Simulation summary

Task: estimate the r²SCAN on r²SCAN+rVV10 geometries result for an F atom (in F4Ta; bonded to Ta, and to Hf of the surface; F-Ta 2.13 Å, F-surface Hf 2.08 Å) of reacted TaF5 (split into F4Ta (on Hf and O) and F (on Hf)) on bare monoclinic HfO2(-111) (coverage 0.76 per nm²) (remark: other products may be lower).
Answer: atoms-in-molecules (AIM) charge on F in the ground state -0.71 e, final-state partial charge on F from Bader analysis, including the charge of the core hole 0.01 e and increase in the adsorbate's Bader electron population with the core hole (an overestimate of the charge transfer) 0.25

Q: What does r2SCAN meta-GGA give for F trapped at a vacancy in gold (space group Fm-3m) (F coordinated by 12 Au)?
A: The Bader charge on F is -0.68 e and the F Bader volume is 11.2 Å³.

Task: estimate the r²SCAN on r²SCAN+rVV10 geometries result for an F atom (in F5W; bonded to W, and to Ga of the surface; F-W 2.06 Å, F-surface Ga 1.90 Å) of reacted WF6 (split into F5W (on Ga and O) and F (on Ga)) on adsorbate-free β-Ga2O3(010) (areal coverage of 0.73 per square nanometer) (remark: the surface is metastable, as it has a lower form; other products may be lower).
Answer: atoms-in-molecules (AIM) charge on F in the ground state -0.71 e, final-state partial charge on F from Bader analysis, including the charge of the core hole -0.02 e and increase in the adsorbate's Bader electron population with the core hole (an overestimate of the charge transfer) 0.26

Task: estimate the r²SCAN on r²SCAN+rVV10 geometries result for an F atom (bonded to 2 Al of the surface) of reacted F2 (split into 2 × F (on Al)) on pristine AlN (10-10) facet (areal coverage of 1.08 per square nanometer) (remark: other products may be lower).
Answer: atoms-in-molecules (AIM) charge on F in the ground state -0.91 e, final-state partial charge on F from Bader analysis, including the charge of the core hole -0.09 e and increase in the adsorbate's Bader electron population with the core hole (an overestimate of the charge transfer) 0.16

Task: estimate the r²SCAN on r²SCAN+rVV10 geometries result for an F atom (in C5HF6O2; bonded to C; one of 6 alike) of reacted hexafluoroacetylacetone (enol) (split into C5HF6O2 (on Y) and H (on O)) on hydroxyl-terminated bixbyite Y2O3(111) with 3.1 bridging OH groups per square nanometer (areal coverage of 0.52 per square nanometer) (remark: other products may be lower).
Answer: atoms-in-molecules (AIM) charge on F in the ground state -0.66 e, final-state partial charge on F from Bader analysis, including the charge of the core hole 0.07 e, increase in the adsorbate's Bader electron population with the core hole (an overestimate of the charge transfer) 0.09 and range of initial-state F 1s core-level shifts among like atoms (max − min) 0.29 eV